First-principles data

According to DFT (PBE), Sn4SiGeAs8 in Pm has a formation energy of 0.15 eV per atom.